amorphous form of Ga2O3, O vacancy holding one H (charge 0; as H on metal; the missing O was bonded to 3 Ga; nearest metals Ga at 1.8 Å, Ga at 1.9 Å, Ga at 2.1 Å, Ga at 3.1 Å and Ga at 3.3 Å)
functional: r²SCAN
remark: not checked against measurements; a learned potential made the glass; this form is never the stable one in HSE06
standard deviation of the whole ESR pattern from In, Ga and H hyperfine splittings: 105.6 mT
standard deviation of the whole ESR pattern from In, Ga and H hyperfine splittings (without the nucleus that adds most): 47.9 mT
participation ratio of the spin (as a share of a cell of about 180 atoms): 0.042

In-Ga-Zn oxide (amorphous, 1:1:2 metal atomic ratio), O vacancy holding two H (charge +1; as two H on metals; the missing O was bonded to 1 Ga and 2 Zn; nearest metals Ga at 1.9 Å, Zn at 2.0 Å, Zn at 2.2 Å, Zn at 3.2 Å and Ga at 3.3 Å)
functional: HSE06 on r2SCAN geometries
remark: not checked against measurements; a learned potential made the glass; the structure isn't a minimum in HSE06; this form is never the stable one in HSE06
standard deviation of the whole ESR pattern from In, Ga and H hyperfine splittings: 15.8 mT
standard deviation of the whole ESR pattern from In, Ga and H hyperfine splittings (without the nucleus that adds most): 4.9 mT
participation ratio of the spin (as a share of a cell of about 160 atoms): 0.050

InGaZnO4 (amorphous, low density, 4.75 g/cm³), O vacancy holding two H (charge +1; as two H on metals; the missing O was bonded to 2 In and 1 Ga; nearest metals Ga at 1.7 Å, In at 2.0 Å, In at 2.4 Å, Ga at 3.3 Å and Zn at 3.9 Å)
functional: r²SCAN
remark: not checked against measurements; a learned potential made the glass; the structure isn't a minimum in HSE06; this form is never the stable one in HSE06
standard deviation of the whole ESR pattern from In, Ga and H hyperfine splittings: 30.4 mT
standard deviation of the whole ESR pattern from In, Ga and H hyperfine splittings (without the nucleus that adds most): 23.4 mT
participation ratio of the spin (as a share of a cell of about 170 atoms): 0.022

In-Ga-Zn oxide (amorphous, 1:1:4 metal atomic ratio), interstitial H (charge 0; as H on metal; nearest metals Zn at 1.7 Å, Zn at 1.8 Å, Ga at 3.1 Å, Ga at 3.2 Å and Zn at 3.7 Å)
functional: HSE06 on r2SCAN geometries
remark: not checked against measurements; a learned potential made the glass; the structure isn't a minimum in HSE06; this form is never the stable one in HSE06
standard deviation of the whole ESR pattern from In, Ga and H hyperfine splittings: 13.5 mT
standard deviation of the whole ESR pattern from In, Ga and H hyperfine splittings (without the nucleus that adds most): 2.6 mT
participation ratio of the spin (as a share of a cell of about 160 atoms): 0.038

In-Zn-O in the amorphous phase (In:Zn at. ratio 1:1), O vacancy (charge +1; the missing O was bonded to 3 In and 1 Zn; nearest metals Zn at 1.8 Å, In at 2.1 Å, In at 2.1 Å, In at 2.9 Å and In at 3.1 Å)
functional: HSE06 on r2SCAN geometries
remark: not checked against measurements; a learned potential made the glass; it may ionize in a larger cell; this form is never the stable one in HSE06
standard deviation of the whole ESR pattern from In, Ga and H hyperfine splittings: 172.1 mT
standard deviation of the whole ESR pattern from In, Ga and H hyperfine splittings (without the nucleus that adds most): 12.5 mT
participation ratio of the spin (as a share of a cell of about 160 atoms): 0.067

In-Ga-Zn oxide (amorphous, 1:3:2 metal atomic ratio), O vacancy holding one H (charge 0; as H on metal; the missing O was bonded to 3 Ga; nearest metals Ga at 1.9 Å, Ga at 1.9 Å, Ga at 2.0 Å, Ga at 3.3 Å and Ga at 3.3 Å)
functional: HSE06 on r2SCAN geometries
remark: not checked against measurements; a learned potential made the glass; it may ionize in a larger cell; this form is never the stable one in HSE06
standard deviation of the whole ESR pattern from In, Ga and H hyperfine splittings: 150.4 mT
standard deviation of the whole ESR pattern from In, Ga and H hyperfine splittings (without the nucleus that adds most): 29.6 mT
participation ratio of the spin (as a share of a cell of about 170 atoms): 0.023

In-Ga-Zn oxide (amorphous, 1:2:1 metal atomic ratio), O vacancy holding one H (charge 0; as H on metal; the missing O was bonded to 1 In, 1 Ga and 1 Zn; nearest metals Ga at 1.8 Å, In at 2.1 Å, Zn at 2.5 Å, Ga at 2.9 Å and Zn at 3.1 Å)
functional: LAK on r2SCAN geometries
remark: not checked against measurements; a learned potential made the glass; it may ionize in a larger cell; this form is never the stable one in HSE06
standard deviation of the whole ESR pattern from In, Ga and H hyperfine splittings: 214.0 mT
standard deviation of the whole ESR pattern from In, Ga and H hyperfine splittings (without the nucleus that adds most): 54.4 mT
participation ratio of the spin (as a share of a cell of about 170 atoms): 0.055

Ga-Zn-O in the amorphous phase (Ga:Zn at. ratio 1:1), O vacancy holding one H (charge 0; as H on metal; the missing O was bonded to 2 Ga and 2 Zn; nearest metals Ga at 1.6 Å, Ga at 1.7 Å, Zn at 2.1 Å, Zn at 2.4 Å and Zn at 2.9 Å)
functional: r²SCAN
remark: not checked against measurements; a learned potential made the glass; this form is never the stable one in HSE06
standard deviation of the whole ESR pattern from In, Ga and H hyperfine splittings: 33.1 mT
standard deviation of the whole ESR pattern from In, Ga and H hyperfine splittings (without the nucleus that adds most): 5.2 mT
participation ratio of the spin (as a share of a cell of about 160 atoms): 0.067

In-Ga-O in the amorphous phase (In:Ga at. ratio 1:2), O vacancy (charge +1; the missing O was bonded to 1 In and 2 Ga; nearest metals Ga at 1.5 Å, Ga at 1.9 Å, In at 2.4 Å, Ga at 3.5 Å and Ga at 3.5 Å)
functional: HSE06 on r2SCAN geometries
remark: not checked against measurements; a learned potential made the glass; this form is never the stable one in HSE06
standard deviation of the whole ESR pattern from In, Ga and H hyperfine splittings: 60.8 mT
standard deviation of the whole ESR pattern from In, Ga and H hyperfine splittings (without the nucleus that adds most): 25.2 mT
participation ratio of the spin (as a share of a cell of about 180 atoms): 0.043

In-Ga-Zn oxide (amorphous, 1:3:6 metal atomic ratio), O vacancy (charge +1; the missing O was bonded to 2 Ga and 1 Zn; nearest metals Ga at 1.7 Å, Zn at 2.6 Å, Zn at 3.1 Å, Ga at 3.2 Å and Zn at 3.5 Å)
functional: r²SCAN
remark: not checked against measurements; a learned potential made the glass; this form is never the stable one in HSE06
standard deviation of the whole ESR pattern from In, Ga and H hyperfine splittings: 134.0 mT
standard deviation of the whole ESR pattern from In, Ga and H hyperfine splittings (without the nucleus that adds most): 27.3 mT
participation ratio of the spin (as a share of a cell of about 150 atoms): 0.025

amorphous In-Ga-Zn oxide (In:Ga:Zn = 5:1:6), interstitial H (charge 0; as H on metal; nearest metals Zn at 1.8 Å, Zn at 1.8 Å, Zn at 1.8 Å, In at 2.9 Å and Zn at 3.3 Å)
functional: HSE06 on r2SCAN geometries
remark: not checked against measurements; a learned potential made the glass; the structure isn't a minimum in HSE06; this form is never the stable one in HSE06
standard deviation of the whole ESR pattern from In, Ga and H hyperfine splittings: 14.3 mT
standard deviation of the whole ESR pattern from In, Ga and H hyperfine splittings (without the nucleus that adds most): 10.1 mT
participation ratio of the spin (as a share of a cell of about 160 atoms): 0.062

Ga-Zn-O in the amorphous phase (Ga:Zn at. ratio 5:1), O vacancy holding one H (charge 0; as H on metal; the missing O was bonded to 3 Ga; nearest metals Ga at 1.8 Å, Ga at 1.9 Å, Ga at 2.8 Å, Ga at 2.9 Å and Zn at 3.4 Å)
functional: HSE06 on r2SCAN geometries
remark: not checked against measurements; a learned potential made the glass; the structure isn't a minimum in HSE06; this form is never the stable one in HSE06
standard deviation of the whole ESR pattern from In, Ga and H hyperfine splittings: 79.9 mT
standard deviation of the whole ESR pattern from In, Ga and H hyperfine splittings (without the nucleus that adds most): 14.7 mT
participation ratio of the spin (as a share of a cell of about 170 atoms): 0.039

In-Zn-O in the amorphous phase (In:Zn at. ratio 2:1), O vacancy (charge +1; the missing O was bonded to 4 In; nearest metals In at 2.0 Å, In at 2.3 Å, In at 2.4 Å, In at 2.8 Å and Zn at 3.7 Å)
functional: LAK on r2SCAN geometries
remark: not checked against measurements; a learned potential made the glass; the structure isn't a minimum in HSE06; it may ionize in a larger cell; this form is never the stable one in HSE06
standard deviation of the whole ESR pattern from In, Ga and H hyperfine splittings: 417.0 mT
standard deviation of the whole ESR pattern from In, Ga and H hyperfine splittings (without the nucleus that adds most): 13.7 mT
participation ratio of the spin (as a share of a cell of about 170 atoms): 0.036

In-Ga-Zn oxide (amorphous, 2:1:3 metal atomic ratio), O vacancy holding one H (charge 0; as H on metal; the missing O was bonded to 2 In and 1 Zn; nearest metals Zn at 1.8 Å, In at 2.1 Å, In at 2.3 Å, In at 3.4 Å and Zn at 3.4 Å)
functional: r²SCAN
remark: not checked against measurements; a learned potential made the glass; it may ionize in a larger cell; this form is never the stable one in HSE06
standard deviation of the whole ESR pattern from In, Ga and H hyperfine splittings: 240.4 mT
standard deviation of the whole ESR pattern from In, Ga and H hyperfine splittings (without the nucleus that adds most): 168.1 mT
participation ratio of the spin (as a share of a cell of about 160 atoms): 0.071

In-Ga-Zn oxide (amorphous, 3:1:2 metal atomic ratio), O vacancy (charge +1; the missing O was bonded to 2 In and 1 Ga; nearest metals Ga at 1.7 Å, In at 2.1 Å, In at 2.4 Å, Ga at 3.4 Å and Zn at 3.5 Å)
functional: r²SCAN
remark: not checked against measurements; a learned potential made the glass; this form is never the stable one in HSE06
standard deviation of the whole ESR pattern from In, Ga and H hyperfine splittings: 114.8 mT
standard deviation of the whole ESR pattern from In, Ga and H hyperfine splittings (without the nucleus that adds most): 72.4 mT
participation ratio of the spin (as a share of a cell of about 170 atoms): 0.047

In-Ga-Zn oxide (amorphous, 2:1:2 metal atomic ratio), interstitial H (charge 0; as H on metal; nearest metals Zn at 1.7 Å, Zn at 1.8 Å, In at 2.9 Å, In at 3.3 Å and In at 3.5 Å)
functional: HSE06 on r2SCAN geometries
remark: not checked against measurements; a learned potential made the glass; the structure isn't a minimum in HSE06; this form is never the stable one in HSE06
standard deviation of the whole ESR pattern from In, Ga and H hyperfine splittings: 18.4 mT
standard deviation of the whole ESR pattern from In, Ga and H hyperfine splittings (without the nucleus that adds most): 10.0 mT
participation ratio of the spin (as a share of a cell of about 160 atoms): 0.044

In-Ga-Zn oxide (amorphous, 2:3:1 metal atomic ratio), O vacancy (charge +1; the missing O was bonded to 1 In and 2 Ga; nearest metals Ga at 1.8 Å, Ga at 2.0 Å, In at 2.3 Å, Ga at 3.4 Å and Zn at 3.6 Å)
functional: HSE06 on r2SCAN geometries
remark: not checked against measurements; a learned potential made the glass; this form is never the stable one in HSE06
standard deviation of the whole ESR pattern from In, Ga and H hyperfine splittings: 81.0 mT
standard deviation of the whole ESR pattern from In, Ga and H hyperfine splittings (without the nucleus that adds most): 19.3 mT
participation ratio of the spin (as a share of a cell of about 170 atoms): 0.036

Ga-Zn-O in the amorphous phase (Ga:Zn at. ratio 2:1), interstitial H (charge 0; as H on metal; nearest metals Zn at 1.7 Å, Zn at 1.8 Å, Zn at 2.1 Å, Ga at 3.3 Å and Ga at 3.5 Å)
functional: HSE06 on r2SCAN geometries
remark: not checked against measurements; a learned potential made the glass; this form is never the stable one in HSE06
standard deviation of the whole ESR pattern from In, Ga and H hyperfine splittings: 9.4 mT
standard deviation of the whole ESR pattern from In, Ga and H hyperfine splittings (without the nucleus that adds most): 0.9 mT
participation ratio of the spin (as a share of a cell of about 170 atoms): 0.033

In-Ga-Zn oxide (amorphous, 10:1:1 metal atomic ratio), interstitial H (charge 0; as H on metal; nearest metals Zn at 1.8 Å, In at 2.4 Å, Ga at 2.7 Å, In at 3.0 Å and Ga at 3.1 Å)
functional: r²SCAN
remark: not checked against measurements; a learned potential made the glass; this form is never the stable one in HSE06
standard deviation of the whole ESR pattern from In, Ga and H hyperfine splittings: 22.5 mT
standard deviation of the whole ESR pattern from In, Ga and H hyperfine splittings (without the nucleus that adds most): 12.8 mT
participation ratio of the spin (as a share of a cell of about 180 atoms): 0.028

amorphous In-Ga oxide (In:Ga = 3:1), O vacancy (charge +1; the missing O was bonded to 2 In and 1 Ga; nearest metals Ga at 1.8 Å, In at 2.5 Å, In at 2.6 Å, Ga at 2.9 Å and In at 3.6 Å)
functional: HSE06 on r2SCAN geometries
remark: not checked against measurements; a learned potential made the glass; it may ionize in a larger cell; this form is never the stable one in HSE06
standard deviation of the whole ESR pattern from In, Ga and H hyperfine splittings: 92.5 mT
standard deviation of the whole ESR pattern from In, Ga and H hyperfine splittings (without the nucleus that adds most): 18.9 mT
participation ratio of the spin (as a share of a cell of about 180 atoms): 0.028

In-Ga-O in the amorphous phase (In:Ga at. ratio 2:1), interstitial H (charge 0; as H on metal; nearest metals In at 2.1 Å, Ga at 2.7 Å, In at 2.8 Å, In at 3.2 Å and Ga at 3.2 Å)
functional: LAK on r2SCAN geometries
remark: not checked against measurements; a learned potential made the glass; the structure isn't a minimum in HSE06; this form is never the stable one in HSE06
standard deviation of the whole ESR pattern from In, Ga and H hyperfine splittings: 26.6 mT
standard deviation of the whole ESR pattern from In, Ga and H hyperfine splittings (without the nucleus that adds most): 19.5 mT
participation ratio of the spin (as a share of a cell of about 180 atoms): 0.019

In-Ga-Zn oxide (amorphous, 4:2:3 metal atomic ratio), interstitial H (charge 0; as H on metal; nearest metals In at 2.0 Å, In at 2.2 Å, Ga at 2.3 Å, In at 2.5 Å and In at 3.3 Å)
functional: HSE06 on r2SCAN geometries
remark: not checked against measurements; a learned potential made the glass; this form is never the stable one in HSE06
standard deviation of the whole ESR pattern from In, Ga and H hyperfine splittings: 26.0 mT
standard deviation of the whole ESR pattern from In, Ga and H hyperfine splittings (without the nucleus that adds most): 19.2 mT
participation ratio of the spin (as a share of a cell of about 170 atoms): 0.032

amorphous form of In2O3, O vacancy (charge +1; the missing O was bonded to 3 In; nearest metals In at 2.0 Å, In at 2.1 Å, In at 2.5 Å, In at 3.4 Å and In at 3.7 Å)
functional: r²SCAN
remark: not checked against measurements; a learned potential made the glass; this form is never the stable one in HSE06
standard deviation of the whole ESR pattern from In, Ga and H hyperfine splittings: 227.4 mT
standard deviation of the whole ESR pattern from In, Ga and H hyperfine splittings (without the nucleus that adds most): 113.3 mT
participation ratio of the spin (as a share of a cell of about 180 atoms): 0.055

amorphous In-Ga oxide (In:Ga = 1:5), O vacancy holding two H (charge +1; as two H on metals; the missing O was bonded to 1 In and 3 Ga; nearest metals Ga at 2.1 Å, Ga at 2.3 Å, In at 2.3 Å, Ga at 2.9 Å and In at 3.6 Å)
functional: HSE06 on r2SCAN geometries
remark: not checked against measurements; a learned potential made the glass; the structure isn't a minimum in HSE06; this form is never the stable one in HSE06
standard deviation of the whole ESR pattern from In, Ga and H hyperfine splittings: 22.8 mT
standard deviation of the whole ESR pattern from In, Ga and H hyperfine splittings (without the nucleus that adds most): 7.4 mT
participation ratio of the spin (as a share of a cell of about 180 atoms): 0.019

amorphous In-Ga-Zn oxide (In:Ga:Zn = 5:1:3), O vacancy (charge +1; the missing O was bonded to 2 In, 1 Ga and 1 Zn; nearest metals Ga at 1.8 Å, Zn at 2.0 Å, In at 2.5 Å, In at 3.0 Å and Ga at 3.5 Å)
functional: LAK on r2SCAN geometries
remark: not checked against measurements; a learned potential made the glass; this form is never the stable one in HSE06
standard deviation of the whole ESR pattern from In, Ga and H hyperfine splittings: 55.6 mT
standard deviation of the whole ESR pattern from In, Ga and H hyperfine splittings (without the nucleus that adds most): 5.9 mT
participation ratio of the spin (as a share of a cell of about 170 atoms): 0.044

Ga-Zn-O in the amorphous phase (Ga:Zn at. ratio 1:5), O vacancy (charge +1; the missing O was bonded to 1 Ga and 2 Zn; nearest metals Ga at 1.8 Å, Zn at 1.8 Å, Zn at 1.8 Å, Zn at 3.1 Å and Zn at 3.4 Å)
functional: r²SCAN
remark: not checked against measurements; a learned potential made the glass; this form is never the stable one in HSE06
standard deviation of the whole ESR pattern from In, Ga and H hyperfine splittings: 40.2 mT
standard deviation of the whole ESR pattern from In, Ga and H hyperfine splittings (without the nucleus that adds most): 5.2 mT
participation ratio of the spin (as a share of a cell of about 150 atoms): 0.081

amorphous In-Ga-Zn oxide (In:Ga:Zn = 1:4:1), O vacancy holding one H (charge 0; as H on metal; the missing O was bonded to 3 Ga; nearest metals Ga at 1.8 Å, Ga at 2.0 Å, Ga at 2.3 Å, In at 2.9 Å and Zn at 3.1 Å)
functional: LAK on r2SCAN geometries
remark: not checked against measurements; a learned potential made the glass; the structure isn't a minimum in HSE06; this form is never the stable one in HSE06
standard deviation of the whole ESR pattern from In, Ga and H hyperfine splittings: 522.8 mT
standard deviation of the whole ESR pattern from In, Ga and H hyperfine splittings (without the nucleus that adds most): 11.8 mT
participation ratio of the spin (as a share of a cell of about 170 atoms): 0.037